Computed values

rhombohedral ZnNiO2 (zinc nickel oxide) [R-3m, No. 166] / DFT-PBEsol / mean atomic volume 9.3 Å3/atom
trigonal Cd2AsBr [P3m1, No. 156], on the lattice of Cd2AsCl / DFT-PBE / average nearest-neighbor distance 2.654 angstrom / average of the 4 shortest interatomic distances from the Br site 2.957 angstrom